Relaxed structures from a DFT study of Pt(MeCp)Me3 adsorbed on β-Si3N4(0001) with 6.0 NH2 and 6.0 NH per nm²

They can include metastable forms and reference structures, such as a clean host or a free molecule. Learned potentials proposed many of the starting structures, and made any amorphous part.

A slab (C9H61N69PtSi45), relaxed in r2SCAN+rVV10 with the first 60 atoms held:
185
Lattice="13.1581 0 0 -6.5791 11.3953 0 0 0 30" pbc="T T F"
H 10.907 0.976 5
H 6.859 1.361 5
H 1.971 1.461 5
H 4.328 4.775 5
H 0.28 5.159 5
H 8.55 5.26 5
H -2.251 8.573 5
H 6.859 8.957 5
H 1.971 9.058 5
H 4.546 1.866 5.36
H -0.657 2.727 5.36
H 9.268 3.005 5.359
H -2.033 5.664 5.36
H 5.922 6.525 5.36
H 2.689 6.803 5.359
H 4.546 9.463 5.36
H -0.657 10.323 5.36
H -3.89 10.602 5.359
N 8.772 0 6.197
Si 10.487 0.212 6.197
Si 7.731 1.379 6.197
Si 1.52 2.207 6.197
N -0.203 2.392 6.197
N 4.609 2.426 6.197
N 8.752 2.779 6.197
N 2.193 3.798 6.197
Si 3.908 4.011 6.197
Si 1.152 5.177 6.197
Si 8.099 6.006 6.197
N -1.97 6.225 6.197
N 6.376 6.191 6.197
N 2.173 6.577 6.197
N -4.386 7.597 6.197
Si -2.672 7.809 6.197
Si 7.731 8.975 6.197
Si 1.52 9.804 6.197
N -0.203 9.989 6.197
N 4.609 10.023 6.197
N -4.406 10.375 6.197
N 4.386 0 7.649
N 10.985 1.02 7.649
N 1.97 1.372 7.649
N 6.782 1.406 7.649
Si 5.059 1.591 7.649
Si -1.152 2.42 7.649
Si 9.251 3.586 7.649
N -2.193 3.799 7.649
N 4.406 4.818 7.649
N 0.203 5.205 7.649
N 8.549 5.171 7.649
Si -1.52 5.389 7.649
Si 5.427 6.218 7.649
Si 2.672 7.384 7.649
N 4.386 7.597 7.649
N -2.173 8.617 7.649
N 1.97 8.969 7.649
N 6.782 9.003 7.649
Si 5.059 9.188 7.649
Si -1.152 10.017 7.649
Si -3.908 11.183 7.649
N 8.772 0 9.13
Si 10.493 0.201 9.103
Si 7.738 1.39 9.103
Si 1.506 2.208 9.103
N -0.219 2.392 9.095
N 4.617 2.413 9.096
N 8.759 2.793 9.095
N 2.193 3.798 9.132
Si 3.914 3.998 9.102
Si 1.159 5.188 9.102
Si 8.085 6.006 9.102
N -1.962 6.211 9.095
N 6.36 6.19 9.095
N 2.182 6.589 9.093
N -4.386 7.597 9.132
Si -2.665 7.797 9.102
Si 7.738 8.987 9.102
Si 1.505 9.805 9.1
N -0.22 9.989 9.094
N 4.618 10.01 9.095
N -4.399 10.389 9.095
N 4.385 0 10.649
N 10.99 1.003 10.556
N 1.952 1.376 10.557
N 6.796 1.42 10.558
Si 5.077 1.586 10.557
Si -1.164 2.408 10.557
Si 9.245 3.601 10.558
N -2.194 3.798 10.649
N 4.412 4.801 10.557
N 0.215 5.218 10.557
N 8.53 5.175 10.558
Si -1.505 5.385 10.557
Si 5.417 6.207 10.556
Si 2.668 7.4 10.553
N 4.387 7.597 10.649
N -2.167 8.599 10.558
N 1.95 8.97 10.55
N 6.795 9.016 10.557
Si 5.076 9.185 10.557
Si -1.163 10.006 10.556
Si -3.912 11.198 10.557
N -0.157 2.421 11.938
N 4.564 2.45 11.941
N 8.751 2.727 11.941
N -2.019 6.249 11.94
N 6.42 6.219 11.941
N 2.185 6.511 11.932
N -0.157 10.021 11.937
N 4.563 10.05 11.938
N -4.406 10.322 11.939
Si 10.477 0.229 12.021
Si 7.723 1.363 12.023
Si 1.536 2.206 12.021
Si 3.898 4.021 12.017
Si 1.145 5.156 12.019
Si 8.116 6.007 12.021
Si -2.682 7.824 12.02
Si 7.723 8.96 12.021
Si 1.539 9.809 12.01
N 8.773 0.001 12.179
N 2.195 3.795 12.184
N -4.386 7.597 12.186
H 4.148 1.817 12.623
H 9.508 2.68 12.624
H -0.5 3.091 12.626
H -2.444 5.616 12.617
H 2.953 6.45 12.599
H 6.085 6.903 12.619
H 4.134 9.415 12.612
H -3.65 10.28 12.623
H -0.489 10.71 12.612
N 10.915 1.131 13.429
N 6.727 1.282 13.431
N 2.095 1.375 13.431
N 4.341 4.921 13.434
N 0.147 5.097 13.428
N 8.677 5.176 13.429
N -2.237 8.726 13.426
N 6.721 8.886 13.429
N 2.105 8.95 13.39
H 5.327 5.116 13.546
H -0.54 5.828 13.54
H 1.817 7.985 13.461
H -1.26 8.956 13.546
H 1.778 0.426 13.565
H 11.897 1.327 13.561
H 6.061 2.024 13.587
H 8.372 4.223 13.564
H 6.053 9.631 13.57
H 10.497 0.781 14.281
H 7.21 1.023 14.281
H 2.019 1.913 14.283
H 3.95 4.533 14.282
H 0.642 4.915 14.29
H 8.619 5.712 14.283
H -2.661 8.412 14.287
H 7.217 8.674 14.284
H 2.038 9.428 14.277
H 3.18 6.77 15.099
H 4.136 9.741 15.053
H 0.612 7.501 15.406
H 0.753 10.331 15.87
H 2.223 11.332 15.908
C 2.661 6.904 16.038
C 4.285 9.811 16.131
C 1.312 7.295 16.202
H 5.175 9.245 16.41
H 4.425 10.854 16.417
C 1.595 10.65 16.488
Pt 2.656 8.978 17.08
C 3.234 6.75 17.344
H 1.209 11.185 17.357
H 4.245 6.439 17.563
C 1.038 7.381 17.607
H 0.09 7.634 18.058
C 2.222 7.026 18.311
H 3.379 11.169 18.411
C 3.244 10.123 18.685
H 4.188 9.733 19.073
H 2.474 10.056 19.456
C 2.372 6.94 19.791
H 2.168 5.923 20.136
H 3.384 7.2 20.102
H 1.676 7.609 20.297

A slab (C9H61N69PtSi45), relaxed in r2SCAN+rVV10 with the first 60 atoms held:
185
Lattice="13.1581 0 0 -6.5791 11.3953 0 0 0 30" pbc="T T F"
H 10.907 0.976 5
H 6.859 1.361 5
H 1.971 1.461 5
H 4.328 4.775 5
H 0.28 5.159 5
H 8.55 5.26 5
H -2.251 8.573 5
H 6.859 8.957 5
H 1.971 9.058 5
H 4.546 1.866 5.36
H -0.657 2.727 5.36
H 9.268 3.005 5.359
H -2.033 5.664 5.36
H 5.922 6.525 5.36
H 2.689 6.803 5.359
H 4.546 9.463 5.36
H -0.657 10.323 5.36
H -3.89 10.602 5.359
N 8.772 0 6.197
Si 10.487 0.212 6.197
Si 7.731 1.379 6.197
Si 1.52 2.207 6.197
N -0.203 2.392 6.197
N 4.609 2.426 6.197
N 8.752 2.779 6.197
N 2.193 3.798 6.197
Si 3.908 4.011 6.197
Si 1.152 5.177 6.197
Si 8.099 6.006 6.197
N -1.97 6.225 6.197
N 6.376 6.191 6.197
N 2.173 6.577 6.197
N -4.386 7.597 6.197
Si -2.672 7.809 6.197
Si 7.731 8.975 6.197
Si 1.52 9.804 6.197
N -0.203 9.989 6.197
N 4.609 10.023 6.197
N -4.406 10.375 6.197
N 4.386 0 7.649
N 10.985 1.02 7.649
N 1.97 1.372 7.649
N 6.782 1.406 7.649
Si 5.059 1.591 7.649
Si -1.152 2.42 7.649
Si 9.251 3.586 7.649
N -2.193 3.799 7.649
N 4.406 4.818 7.649
N 0.203 5.205 7.649
N 8.549 5.171 7.649
Si -1.52 5.389 7.649
Si 5.427 6.218 7.649
Si 2.672 7.384 7.649
N 4.386 7.597 7.649
N -2.173 8.617 7.649
N 1.97 8.969 7.649
N 6.782 9.003 7.649
Si 5.059 9.188 7.649
Si -1.152 10.017 7.649
Si -3.908 11.183 7.649
N 8.773 0 9.132
Si 10.494 0.2 9.102
Si 7.738 1.39 9.102
Si 1.506 2.208 9.102
N -0.219 2.393 9.095
N 4.618 2.413 9.096
N 8.761 2.792 9.095
N 2.193 3.799 9.132
Si 3.914 3.999 9.103
Si 1.159 5.189 9.102
Si 8.084 6.007 9.1
N -1.962 6.211 9.095
N 6.359 6.19 9.095
N 2.18 6.59 9.095
N -4.386 7.597 9.129
Si -2.665 7.798 9.101
Si 7.738 8.988 9.102
Si 1.507 9.805 9.102
N -0.218 9.99 9.094
N 4.617 10.01 9.095
N -4.399 10.39 9.095
N 10.991 1.002 10.557
N 1.954 1.378 10.557
N 6.795 1.419 10.557
Si 5.075 1.587 10.558
Si -1.163 2.409 10.557
Si 9.245 3.603 10.556
N 4.411 4.801 10.558
N 0.215 5.218 10.558
N 8.531 5.176 10.551
Si -1.505 5.388 10.558
Si 5.417 6.207 10.557
Si 2.668 7.399 10.557
N 4.386 7.596 10.65
N -2.168 8.601 10.553
N 1.953 8.973 10.556
N 6.795 9.016 10.556
Si 5.076 9.183 10.556
Si -1.163 10.006 10.554
Si -3.912 11.199 10.557
N 4.386 0.001 10.65
N -2.194 3.8 10.654
N -0.154 2.422 11.937
N 4.565 2.454 11.941
N 8.752 2.721 11.936
N 6.424 6.218 11.938
N -2.014 6.257 11.941
N 2.173 6.523 11.94
N -0.154 10.016 11.935
N 4.565 10.048 11.938
N -4.409 10.326 11.94
Si 10.479 0.224 12.02
Si 7.724 1.359 12.019
Si 1.54 2.209 12.02
Si 3.9 4.026 12.022
Si 1.144 5.16 12.019
Si 8.12 6.012 12.013
Si -2.68 7.832 12.02
Si 7.723 8.961 12.021
Si 1.539 9.804 12.02
N 2.194 3.799 12.187
N -4.384 7.6 12.179
N 2.195 11.394 12.187
H 4.149 1.82 12.623
H 9.517 2.667 12.609
H -0.495 3.095 12.622
H -2.452 5.625 12.611
H 2.931 6.478 12.621
H 6.087 6.898 12.62
H 4.156 9.415 12.624
H -3.651 10.278 12.621
H -0.501 10.687 12.618
N 10.922 1.131 13.42
N 6.729 1.289 13.43
N 2.099 1.378 13.43
N 4.34 4.93 13.429
N 0.138 5.097 13.432
N 8.695 5.165 13.399
N -2.245 8.744 13.42
N 6.726 8.882 13.43
N 2.099 8.973 13.428
H 8.369 4.217 13.52
H -0.512 5.863 13.547
H 1.787 0.426 13.563
H 11.902 1.331 13.562
H 6.056 2.021 13.598
H 5.318 5.144 13.56
H 1.788 8.024 13.569
H -1.265 8.943 13.561
H 6.065 9.628 13.587
H 10.473 0.853 14.281
H 7.174 0.965 14.275
H 2.03 1.914 14.284
H 3.913 4.609 14.287
H 0.658 4.93 14.284
H 8.682 5.676 14.27
H -2.689 8.438 14.275
H 7.214 8.63 14.278
H 2.059 9.511 14.282
H -2.221 3.887 14.779
H 8.598 2.684 15.268
H -2.655 6.564 15.416
C 10.586 3.558 15.746
H 7.078 5.313 15.77
H -4.188 7.322 15.914
C 9.351 2.923 16.005
C -3.31 6.772 16.265
C 7.353 5.488 16.813
C -1.88 3.701 16.994
H -2.775 7.393 16.986
H -0.9 4.131 17.133
Pt 9.327 4.961 17.104
H 7.179 6.536 17.054
C 9.266 2.666 17.415
H 6.727 4.869 17.458
H 8.455 2.173 17.929
C 10.47 3.131 18.021
H 8.703 6.998 18.705
C 9.142 6.013 18.864
H -3.021 6.136 19.298
C 10.821 3.031 19.465
H 8.509 5.448 19.552
H 11.322 2.081 19.67
H -1.665 3.833 19.767
H 9.93 3.077 20.093
